Relaxed structures from a DFT study of an Al vacancy near the interface of SiO2 on the polar faces of Al0.25Ga0.75N

They can include metastable forms and reference structures, such as a clean host or a free molecule. Learned potentials proposed many of the starting structures, and made any amorphous part.

A periodic cell (Al19Ga59H6N75O73Si33, charge +1), relaxed in r2SCAN:
265
Lattice="11.4786 0 0 -0.4415 11.4701 0 0.8757 -0.6175 24.9292" pbc="T T T"
N 2.264 8.837 0.416
N 8.485 7.2 0.524
N 5.549 8.366 0.497
N 4.586 11.118 0.512
N 9.391 4.16 0.633
N 6.377 4.842 0.568
O 2.822 5.622 0.584
N 0.012 6.505 0.653
N 1.854 0.427 0.826
N 7.221 1.911 0.801
N 0.974 3.39 0.818
N 5.523 5.791 0.819
N 10.734 9.598 0.849
N 7.819 10.386 0.83
N 10.361 1.15 0.897
N 4.092 2.763 0.868
Ga 1.761 7.119 1.244
Ga 4.102 9.335 1.199
Ga 6.764 0.072 1.307
Ga 3.721 0.868 1.261
Ga 11.123 4.718 1.318
Ga 8.103 5.441 1.319
Ga 10.216 7.79 1.331
Ga 7.191 8.579 1.338
Al 1.035 10.091 1.284
Ga 9.003 2.398 1.393
Al 0.564 1.654 1.453
Ga 5.872 3.076 1.452
Ga 2.692 3.906 1.467
Al 9.477 10.897 1.465
N 3.71 0.895 3.235
N 8.016 5.474 3.244
N 1.92 7.031 3.193
N 4.081 9.257 3.189
N 1.082 10.01 3.187
N 6.752 0.117 3.261
N 0.606 1.666 3.306
N 8.957 2.431 3.323
N 5.893 3.242 3.328
N 2.767 4.019 3.344
N 11.143 4.719 3.254
N 10.243 7.758 3.256
N 7.143 8.52 3.264
N 9.429 10.828 3.321
N 4.961 6.232 3.468
Al 5.389 7.98 3.839
Ga 1.941 0.357 3.873
Ga 10.306 1.151 3.944
Ga 7.19 1.898 3.949
Ga 4.105 2.687 3.936
Ga 9.369 4.23 3.936
Al 6.264 5.026 3.914
Al 3.25 5.781 3.896
Ga 0.134 6.502 3.894
Ga 8.47 7.258 3.926
Al 2.368 8.778 3.863
Ga 10.768 9.543 3.894
Ga 7.634 10.305 3.924
Ga 4.552 11.044 3.897
Ga 0.992 3.457 3.956
N 1.925 0.365 5.811
N 6.325 4.973 5.817
N 3.177 5.772 5.813
N 0.161 6.473 5.849
N 5.4 8.069 5.778
N 2.384 8.754 5.789
N 10.76 9.54 5.824
N 10.301 1.14 5.865
N 7.172 1.862 5.877
N 4.101 2.678 5.862
N 0.971 3.465 5.874
N 9.43 4.236 5.867
N 8.5 7.268 5.861
N 7.606 10.339 5.871
N 4.578 11.037 5.861
Al 1.904 7.005 6.434
Al 4.125 9.279 6.445
Al 6.745 0.112 6.479
Ga 3.687 0.868 6.475
Ga 0.601 1.643 6.48
Ga 8.96 2.422 6.463
Ga 5.884 3.21 6.498
Ga 2.761 3.985 6.461
Al 11.165 4.718 6.468
Ga 8.059 5.48 6.53
Ga 4.987 6.269 6.453
Ga 10.281 7.767 6.472
Ga 7.147 8.533 6.506
Ga 1.048 10.053 6.458
Ga 9.411 10.807 6.459
N 11.171 4.688 8.346
N 1.912 6.984 8.329
N 6.747 0.13 8.373
N 3.662 0.909 8.427
N 0.639 1.598 8.416
N 8.963 2.406 8.377
N 5.853 3.242 8.445
N 2.8 3.935 8.393
N 10.266 7.791 8.412
N 4.163 9.256 8.36
N 1.057 10.116 8.418
N 9.426 10.79 8.388
N 8.027 5.462 8.476
N 5.049 6.264 8.479
N 7.123 8.503 8.467
Ga 2.37 8.781 8.924
Al 1.948 0.389 9.048
Ga 10.297 1.124 8.982
Ga 7.196 1.926 9.034
Al 4.106 2.695 8.952
Ga 1.022 3.412 9.046
Ga 9.404 4.185 9.036
Ga 3.269 5.707 9.03
Ga 0.106 6.484 8.959
Ga 7.645 10.303 9.008
Ga 4.55 11.061 9.031
Al 6.307 4.973 9.134
Ga 8.503 7.259 9.114
Al 5.407 8.023 9.145
Ga 10.766 9.558 9.08
N 4.082 2.742 10.79
N 10.297 1.136 10.883
N 9.428 4.119 10.947
N 0.146 6.505 10.88
N 2.353 8.706 10.858
N 7.685 10.308 10.923
N 1.986 0.403 10.997
N 7.252 1.93 10.98
N 0.99 3.327 10.988
N 3.2 5.739 11.022
N 4.526 11.037 11.02
N 6.314 4.948 11.098
N 8.53 7.257 11.053
N 5.335 8.092 11.143
N 10.817 9.592 11.078
Al 1.87 6.97 11.196
Ga 6.787 0.13 11.532
Ga 3.799 1.014 11.506
Ga 11.194 4.688 11.536
Ga 9.425 10.848 11.545
Al 0.548 1.558 11.563
Al 9.017 2.382 11.569
Ga 5.82 3.1 11.587
Ga 1.166 10.066 11.565
Ga 2.745 3.91 11.664
Ga 8.157 5.425 11.684
Ga 7.21 8.554 11.685
Al 3.939 9.346 11.67
Ga 4.975 6.229 11.807
Ga 10.32 7.755 11.757
O 5.104 1.996 13.042
O 2.708 9.723 13.127
O 11.724 0.972 13.181
H 2.797 3.801 13.183
O 6.949 -0.063 13.301
O 9.31 2.14 13.261
O 11.398 5.144 13.278
H 10.527 7.867 13.271
O 8.705 5.29 13.402
O 7.538 8.918 13.452
O 5.021 6.034 13.635
O 9.103 11.042 13.722
Si 10.306 1.09 13.961
Si 7.521 10.412 14.035
Si 10.096 5.239 14.211
Si 5.236 2.274 14.655
O 3.338 7.696 14.673
Si 3.041 9.272 14.701
O 6.41 3.416 14.808
O 4.415 10.064 14.937
Si 4.195 6.347 14.984
O 3.754 2.704 15.145
O 10.161 3.986 15.231
O 10.132 6.531 15.229
O 3.04 5.228 15.26
O 10.644 1.45 15.5
O 5.649 1.025 15.583
O 6.967 10.481 15.565
O 1.174 3.241 15.679
Si 2.714 3.741 15.814
O 1.9 9.523 15.828
Si 5.422 10.923 15.862
Si 11.09 2.945 16.011
O 7.804 5.545 15.967
Si 7.16 4.033 16.115
Si 8.989 6.634 16.348
O 5.114 6.545 16.354
O 8.646 8.226 16.572
O 10.929 9.625 16.688
O 8.166 2.953 16.779
O 5.975 4.234 17.211
Si 0.986 9.364 17.17
O 3.005 3.762 17.386
Si 9.483 9.355 17.391
O 4.971 10.557 17.362
O 10.663 3.045 17.587
Si 5.641 5.741 17.699
O 8.62 10.702 17.683
O 9.511 6.172 17.821
O 1.088 7.906 17.931
Si 9.116 2.926 18.102
O 1.467 10.494 18.251
O 6.963 6.242 18.57
Si 3.162 4.596 18.733
O 4.415 5.627 18.741
O 8.951 1.553 18.922
O 9.888 8.862 18.895
Si 4.973 10.994 18.911
Si 8.501 0.015 19.009
O 1.856 5.521 18.974
Si 8.475 5.735 18.986
O 4.494 0.857 19.099
O 8.626 4.122 19.105
O 6.925 -0.052 19.234
Si 1.432 7.045 19.28
Si 1.716 -0.406 19.765
O 3.404 3.417 19.803
O 4.491 9.688 19.77
O 2.089 1.159 19.928
Si 3.572 1.831 20.026
O 2.641 7.801 20.032
Si 9.981 9.808 20.218
O 11.231 10.815 20.216
O 11.651 6.846 20.325
O 8.687 10.75 20.32
O 8.982 6.391 20.399
Si 3.323 9.095 20.721
O 2.211 10.271 20.825
Si 10.262 7.103 21.073
O 10.093 8.676 21.359
O 4.292 1.861 21.473
O 5.682 -0.383 22.003
O 3.667 8.624 22.262
Si 5.196 1.047 22.495
O 10.284 6.497 22.706
O 6.213 8.608 22.788
O 6.494 1.786 23.138
O 1.682 7.186 23.144
O 10.209 1.888 23.334
O 8.806 4.053 23.267
O 11.565 4.202 23.264
O 1.558 0.88 23.441
O 7.485 6.282 23.372
Ga 6.017 10.284 23.42
O 8.176 -0.579 23.542
Ga 7.088 3.464 23.481
O 5.337 4.035 23.506
Si 2.697 8.368 23.54
O 8.783 8.361 23.557
O 1.96 9.833 23.639
O 10.342 10.362 23.553
O 4.123 0.626 23.703
Ga 0.59 5.877 23.662
O 4.865 6.554 23.731
Si 8.99 6.796 23.74
Si 10.226 3.42 23.757
Si 6.291 7.387 23.767
Ga 11.303 0.581 23.852
Si 2.701 -0.077 23.994
Si 8.88 9.894 23.998
Si 5.01 5.179 24.546
H 8.078 1.21 24.707
H 1.883 2.73 24.724
H 4.981 2.19 24.782
H 11.526 9.082 24.76

A periodic cell (Al19Ga59H6N75O73Si33, net moment 3 μB), relaxed in r2SCAN:
265
Lattice="11.4786 0 0 -0.4415 11.4701 0 0.8757 -0.6175 24.9292" pbc="T T T"
N 5.662 4.657 0.283
N 4.37 5.045 0.251
N 8.499 7.205 0.509
N 2.303 8.82 0.472
N 4.613 11.056 0.588
N 9.4 4.178 0.677
N 0.166 6.446 0.725
N 5.489 8.119 0.714
N 7.232 1.926 0.832
N 1.853 0.368 0.863
N 10.399 1.167 0.93
N 1.098 3.423 0.854
N 10.748 9.57 0.853
N 7.814 10.376 0.857
N 4.065 2.553 0.982
Ga 10.316 7.728 1.241
Ga 4.11 9.282 1.248
Ga 6.778 0.09 1.329
Ga 3.71 0.757 1.347
Ga 8.159 5.497 1.293
Ga 1.958 6.989 1.32
Ga 7.201 8.565 1.333
Al 1.05 10.035 1.301
Ga 9.015 2.4 1.398
Ga 5.839 3.102 1.421
Ga 2.912 4.08 1.367
Ga 11.201 4.699 1.354
Al 9.503 10.887 1.449
Al 0.635 1.676 1.452
N 8.023 5.466 3.216
N 10.27 7.735 3.221
N 1.097 9.994 3.221
N 6.772 0.115 3.293
N 3.717 0.853 3.317
N 0.641 1.666 3.319
N 8.977 2.423 3.339
N 5.911 3.232 3.34
N 2.831 4.035 3.332
N 11.172 4.706 3.293
N 1.952 7.049 3.326
N 7.177 8.53 3.285
N 4.098 9.26 3.257
N 9.46 10.824 3.321
N 5.008 6.256 3.561
Ga 1.943 0.338 3.897
Ga 10.34 1.151 3.931
Ga 7.205 1.896 3.946
Ga 4.12 2.673 3.917
Ga 1.058 3.457 3.929
Ga 9.404 4.212 3.926
Al 6.326 4.968 3.917
Al 3.225 5.772 3.928
Ga 0.153 6.502 3.898
Ga 8.507 7.266 3.905
Al 5.435 8.055 3.869
Al 2.385 8.79 3.917
Ga 10.783 9.519 3.879
Ga 7.672 10.317 3.923
Ga 4.578 11.041 3.937
N 1.935 0.359 5.84
N 6.339 4.978 5.817
N 3.225 5.774 5.838
N 5.423 8.063 5.801
N 2.405 8.766 5.843
N 10.775 9.531 5.827
N 10.323 1.139 5.867
N 7.191 1.862 5.888
N 4.121 2.671 5.867
N 1.004 3.466 5.869
N 9.444 4.235 5.868
N 0.18 6.47 5.87
N 8.524 7.261 5.853
N 7.63 10.339 5.884
N 4.606 11.032 5.903
Al 1.924 7.008 6.437
Al 6.769 0.112 6.49
Ga 3.702 0.864 6.479
Ga 0.62 1.649 6.478
Ga 8.979 2.416 6.456
Ga 5.897 3.199 6.492
Ga 2.787 3.973 6.461
Al 11.19 4.713 6.457
Ga 8.085 5.481 6.526
Ga 5.016 6.27 6.491
Ga 10.303 7.763 6.474
Ga 7.182 8.534 6.506
Al 4.144 9.282 6.471
Ga 1.055 10.053 6.476
Ga 9.437 10.806 6.457
N 11.187 4.683 8.342
N 1.93 6.979 8.339
N 6.766 0.129 8.388
N 3.675 0.906 8.438
N 0.654 1.597 8.423
N 8.979 2.402 8.376
N 5.868 3.243 8.446
N 2.815 3.933 8.397
N 10.28 7.789 8.421
N 4.183 9.252 8.384
N 1.069 10.114 8.44
N 9.445 10.787 8.395
N 8.041 5.46 8.476
N 5.067 6.263 8.498
N 7.141 8.5 8.473
Ga 2.384 8.778 8.93
Ga 10.314 1.122 8.981
Ga 7.212 1.927 9.033
Al 4.12 2.692 8.951
Ga 1.036 3.408 9.045
Ga 9.421 4.18 9.026
Ga 3.281 5.702 9.033
Ga 0.12 6.478 8.953
Ga 7.664 10.303 9.011
Ga 4.564 11.064 9.037
Al 1.962 0.39 9.059
Al 6.323 4.967 9.136
Ga 8.519 7.258 9.115
Ga 10.782 9.556 9.09
Al 5.427 8.024 9.157
N 4.09 2.743 10.786
N 10.305 1.135 10.886
N 9.437 4.116 10.936
N 0.157 6.502 10.879
N 2.365 8.701 10.865
N 7.698 10.305 10.929
N 1.998 0.406 11.011
N 7.258 1.93 10.985
N 0.997 3.324 10.99
N 3.208 5.735 11.023
N 4.536 11.038 11.027
N 6.32 4.944 11.098
N 8.541 7.256 11.056
N 10.832 9.592 11.091
Al 1.881 6.967 11.193
N 5.347 8.09 11.154
Ga 6.797 0.126 11.531
Ga 3.811 1.019 11.529
Ga 11.202 4.685 11.529
Ga 9.437 10.846 11.547
Al 0.555 1.554 11.571
Al 9.024 2.382 11.567
Ga 5.822 3.096 11.585
Ga 1.184 10.067 11.589
Ga 2.753 3.907 11.661
Ga 8.164 5.419 11.667
Ga 7.221 8.552 11.692
Al 3.948 9.349 11.665
Ga 4.979 6.224 11.806
Ga 10.335 7.753 11.756
O 5.057 1.965 13.033
O 2.668 9.763 13.116
O 11.715 0.965 13.188
H 2.802 3.794 13.179
O 6.949 -0.054 13.302
O 9.308 2.136 13.259
O 11.387 5.136 13.273
H 10.538 7.861 13.271
O 8.69 5.254 13.383
O 7.528 8.919 13.462
O 4.995 6.012 13.631
O 9.092 11.039 13.744
Si 10.297 1.085 13.967
Si 7.506 10.414 14.047
Si 10.079 5.23 14.196
Si 5.192 2.255 14.646
O 3.275 7.681 14.582
Si 3.004 9.263 14.678
O 6.375 3.391 14.767
O 4.401 10.018 14.904
Si 4.139 6.346 14.956
O 3.72 2.706 15.147
O 10.143 3.992 15.229
O 2.991 5.224 15.245
O 10.091 6.54 15.186
O 10.621 1.451 15.506
O 5.59 0.998 15.568
O 6.924 10.475 15.569
O 1.143 3.234 15.685
Si 2.679 3.742 15.822
O 1.89 9.505 15.825
O 7.744 5.568 15.891
Si 5.372 10.898 15.855
Si 11.058 2.948 16.02
Si 7.11 4.056 16.064
O 5.033 6.582 16.33
Si 8.937 6.647 16.295
O 8.618 8.243 16.526
O 10.918 9.609 16.649
O 8.119 2.988 16.743
O 5.905 4.261 17.134
Si 0.965 9.34 17.166
O 4.88 10.531 17.341
O 2.961 3.773 17.392
Si 9.466 9.363 17.354
O 10.61 3.056 17.585
O 8.62 10.725 17.628
Si 5.575 5.758 17.659
O 9.453 6.153 17.752
O 1.07 7.881 17.912
Si 9.053 2.948 18.08
O 1.438 10.473 18.242
O 6.906 6.267 18.487
O 4.373 5.628 18.722
Si 3.125 4.591 18.753
O 8.875 1.567 18.879
Si 8.411 5.759 18.932
O 9.859 8.875 18.853
Si 4.922 10.983 18.893
Si 8.467 0.015 18.956
O 1.822 5.512 19.01
O 4.471 0.862 19.084
O 8.553 4.143 19.073
O 6.891 -0.087 19.151
Si 1.37 7.039 19.295
Si 1.676 -0.41 19.754
O 3.392 3.403 19.807
O 4.441 9.698 19.776
O 2.052 1.156 19.885
Si 3.539 1.812 20.033
O 2.576 7.81 20.044
Si 9.939 9.805 20.19
O 11.187 10.82 20.185
O 8.89 6.462 20.301
O 11.557 6.859 20.276
O 8.648 10.759 20.268
Si 3.272 9.098 20.735
O 2.165 10.281 20.825
Si 10.173 7.093 21.071
O 10.029 8.687 21.331
O 4.218 1.777 21.489
O 5.805 -0.335 22.03
O 3.667 8.653 22.256
Si 5.184 1.046 22.527
O 5.577 4.389 22.488
O 10.095 6.438 22.582
O 6.166 8.581 23.107
O 1.69 7.177 23.207
O 6.327 1.927 23.258
Ga 7.034 3.651 23.314
O 11.585 4.255 23.314
O 10.246 1.927 23.369
O 8.816 4.072 23.362
O 1.58 0.838 23.483
O 7.434 6.26 23.475
Ga 6.002 10.306 23.509
O 8.176 -0.564 23.581
O 3.008 4.565 23.599
Si 4.558 4.955 23.576
Si 2.742 8.322 23.573
O 8.775 8.358 23.59
O 10.335 10.379 23.599
O 4.138 0.506 23.705
Ga 1.385 5.47 23.746
O 4.733 6.565 23.672
Si 8.968 6.776 23.697
O 1.964 9.775 23.677
Si 10.264 3.471 23.778
Ga 11.315 0.599 23.88
Si 2.707 -0.142 24.03
Si 6.198 7.252 23.952
Si 8.871 9.888 24.015
H 8.091 1.254 24.736
H 1.999 2.785 24.759
H 11.577 9.053 24.761
H 5.025 1.968 24.897

A periodic cell (Al19Ga59H6N75O73Si33, charge +4, net moment 1 μB), relaxed in r2SCAN:
265
Lattice="11.4786 0 0 -0.4415 11.4701 0 0.8757 -0.6175 24.9292" pbc="T T T"
O 2.797 5.501 0.44
N 2.306 8.839 0.382
N 8.536 7.299 0.548
N 4.589 11.146 0.53
N 9.348 4.231 0.64
N 0.044 6.526 0.637
N 5.585 8.339 0.61
N 1.883 0.469 0.821
N 7.155 2.089 0.801
N 0.936 3.395 0.809
N 10.763 9.663 0.824
N 7.82 10.494 0.827
N 10.35 1.205 0.887
N 4.096 2.763 0.893
N 5.358 5.4 1.156
Ga 1.841 7.094 1.159
Ga 4.134 9.361 1.196
Al 1.079 10.119 1.249
Ga 6.751 0.179 1.29
Ga 3.741 0.883 1.292
Ga 11.147 4.754 1.309
Ga 10.308 7.861 1.327
Al 0.562 1.665 1.448
Ga 8.985 2.444 1.39
Ga 2.657 3.877 1.444
Ga 8.276 5.606 1.377
Ga 7.232 8.701 1.351
Ga 5.815 3.282 1.499
Al 9.494 10.952 1.454
N 4.825 6.213 1.994
N 11.184 4.749 3.246
N 1.981 7.047 3.152
N 4.116 9.281 3.202
N 1.12 10.035 3.165
N 6.778 0.156 3.253
N 3.735 0.921 3.257
N 0.636 1.693 3.303
N 8.98 2.464 3.322
N 2.814 4.053 3.325
N 8.074 5.517 3.251
N 5.109 6.215 3.313
N 10.295 7.795 3.251
N 7.192 8.563 3.282
N 9.466 10.861 3.313
N 5.921 3.265 3.378
Ga 1.965 0.377 3.879
Ga 10.338 1.182 3.948
Al 3.184 5.794 3.919
Ga 0.174 6.534 3.886
Al 5.454 8.134 3.884
Al 2.395 8.81 3.854
Ga 10.812 9.587 3.895
Ga 7.679 10.369 3.934
Ga 4.582 11.088 3.911
Ga 7.224 1.91 3.963
Ga 4.128 2.697 3.961
Ga 1.024 3.473 3.959
Ga 9.443 4.234 3.952
Al 6.425 4.953 3.986
Ga 8.535 7.329 3.954
N 1.957 0.39 5.813
N 6.359 5.016 5.834
N 3.253 5.807 5.787
N 0.211 6.499 5.84
N 5.436 8.069 5.767
N 2.418 8.778 5.779
N 10.798 9.57 5.823
N 10.335 1.171 5.868
N 7.208 1.892 5.889
N 4.134 2.703 5.877
N 1.012 3.496 5.874
N 9.466 4.265 5.875
N 8.548 7.298 5.874
N 7.641 10.37 5.877
N 4.616 11.059 5.868
Al 1.947 7.039 6.435
Al 6.779 0.139 6.498
Ga 3.715 0.885 6.491
Ga 0.637 1.665 6.491
Ga 8.997 2.444 6.482
Ga 5.917 3.223 6.517
Ga 2.8 4.004 6.472
Al 11.208 4.75 6.478
Ga 5.034 6.298 6.518
Ga 10.338 7.802 6.488
Ga 7.195 8.567 6.52
Al 4.152 9.304 6.451
Ga 1.082 10.081 6.471
Ga 9.452 10.836 6.473
Ga 8.114 5.516 6.554
N 1.953 7.002 8.323
N 6.782 0.152 8.385
N 3.695 0.932 8.435
N 0.674 1.619 8.425
N 9 2.431 8.395
N 2.833 3.965 8.397
N 11.205 4.716 8.358
N 10.311 7.816 8.426
N 4.201 9.273 8.357
N 1.095 10.139 8.426
N 9.466 10.812 8.397
N 5.887 3.266 8.454
N 8.063 5.486 8.489
N 5.083 6.286 8.495
N 7.158 8.524 8.471
Ga 2.405 8.803 8.936
Ga 10.335 1.142 9.002
Ga 7.23 1.945 9.049
Al 4.138 2.715 8.959
Ga 1.054 3.428 9.047
Ga 9.439 4.21 9.045
Ga 3.295 5.734 9.047
Ga 0.152 6.511 8.978
Ga 7.686 10.33 9.019
Ga 4.58 11.083 9.042
Al 1.986 0.409 9.075
Al 6.341 4.99 9.146
Ga 8.546 7.29 9.121
Ga 10.811 9.587 9.108
Al 5.441 8.053 9.162
N 4.101 2.774 10.796
N 10.323 1.154 10.9
N 0.186 6.527 10.904
N 2.388 8.725 10.857
N 7.722 10.325 10.928
N 2.022 0.431 11.019
N 7.278 1.949 10.992
N 1.003 3.344 10.995
N 9.473 4.133 10.968
N 3.23 5.761 11.032
N 4.552 11.057 11.02
N 6.346 4.962 11.103
N 8.567 7.277 11.06
N 5.365 8.109 11.15
N 10.859 9.618 11.103
Al 1.908 7.003 11.237
Ga 6.809 0.14 11.534
Ga 3.834 1.039 11.556
Al 0.574 1.563 11.593
Al 9.038 2.387 11.601
Ga 5.845 3.112 11.6
Ga 2.776 3.938 11.635
Ga 11.238 4.717 11.553
Ga 1.215 10.091 11.628
Ga 9.455 10.862 11.588
Ga 8.163 5.466 11.671
Ga 7.233 8.579 11.69
Al 3.964 9.372 11.675
Ga 5.004 6.255 11.825
Ga 10.358 7.789 11.777
O 5.081 1.949 13.01
O 2.657 9.764 13.107
O 11.739 0.97 13.202
H 2.716 3.831 13.175
O 6.965 -0.063 13.296
O 9.336 2.149 13.284
O 11.406 5.129 13.304
H 10.541 7.87 13.297
O 8.743 5.209 13.377
O 7.566 8.916 13.451
O 5.031 5.995 13.633
O 9.115 11.044 13.715
Si 10.322 1.087 13.986
Si 7.53 10.41 14.04
Si 10.123 5.208 14.259
O 3.296 7.663 14.547
Si 5.193 2.23 14.635
Si 2.997 9.241 14.67
O 6.375 3.363 14.78
O 4.397 9.999 14.877
Si 4.152 6.328 14.953
O 3.698 2.687 15.061
O 2.99 5.204 15.191
O 10.078 6.529 15.213
O 10.161 3.971 15.273
O 10.634 1.427 15.53
O 5.572 0.972 15.555
O 6.944 10.467 15.551
O 1.147 3.221 15.707
Si 2.687 3.723 15.785
O 1.851 9.452 15.789
Si 5.383 10.871 15.822
O 7.757 5.516 15.882
Si 11.073 2.914 16.065
Si 7.112 4.005 16.088
O 5.028 6.537 16.344
Si 8.916 6.611 16.332
O 8.565 8.193 16.555
O 10.856 9.566 16.643
O 8.128 2.947 16.768
Si 0.913 9.284 17.12
O 5.925 4.23 17.168
O 3.046 3.755 17.335
O 4.927 10.475 17.306
Si 9.415 9.321 17.369
O 10.612 3.015 17.625
Si 5.577 5.727 17.683
O 8.564 10.674 17.668
O 9.443 6.115 17.79
O 1.001 7.817 17.86
Si 9.053 2.895 18.11
O 1.398 10.393 18.211
O 6.913 6.222 18.536
Si 3.123 4.564 18.706
O 4.377 5.595 18.751
Si 4.902 10.944 18.841
O 8.866 1.522 18.919
O 1.799 5.464 18.928
O 9.814 8.815 18.871
Si 8.422 -0.022 18.989
O 4.41 0.806 18.984
Si 8.413 5.701 18.97
O 8.549 4.087 19.12
O 6.842 -0.084 19.205
Si 1.366 6.989 19.221
Si 1.636 -0.478 19.707
O 4.423 9.649 19.711
O 1.979 1.1 19.792
O 3.333 3.359 19.754
Si 3.457 1.759 19.897
O 2.569 7.764 19.96
Si 9.9 9.771 20.187
O 11.157 10.765 20.183
O 11.597 6.804 20.293
O 8.603 10.708 20.303
O 8.928 6.345 20.392
Si 3.257 9.048 20.656
O 2.147 10.23 20.783
Si 10.212 7.081 21.031
O 10.017 8.644 21.339
O 4.111 1.702 21.374
O 5.07 10.91 22.023
O 3.631 8.53 22.183
Si 5.11 0.943 22.326
O 6.543 1.686 22.569
O 10.263 6.509 22.705
Ga 7.165 3.278 22.928
O 6.154 8.551 22.913
O 1.6 7.275 23.17
O 8.727 4.006 23.327
O 11.524 4.23 23.269
O 10.19 1.906 23.369
Ga 5.973 10.257 23.435
O 1.587 0.928 23.453
O 7.547 6.276 23.482
Si 2.701 8.399 23.493
O 10.317 10.422 23.519
O 8.11 -0.529 23.556
Ga 12.054 5.907 23.635
O 8.765 8.429 23.584
O 2.058 9.9 23.623
O 4.172 0.737 23.699
O 5.623 3.849 23.664
Ga 11.334 0.615 23.831
Si 10.202 3.44 23.76
O 4.998 6.386 23.826
Si 9.025 6.88 23.753
Si 6.331 7.341 23.887
Si 2.758 -0.009 23.987
Si 8.857 9.977 23.984
Si 5.133 5.01 24.611
H 8.044 1.366 24.71
H 1.862 2.735 24.716
H 11.548 9.129 24.733
H 4.979 2.155 24.805
